First-principles data

According to HSE06, ordered Ba0.5Sr0.5Mg2 (F-43m) has an electronic density of states near the Fermi level (within about 0.2 eV) of 0.769 states/eV per atom.
According to rev-vdW-DF2, Ca2Ag (I4/mcm) has an electronic density of states near the Fermi level (within about 0.2 eV) of 0.772 states/eV per atom.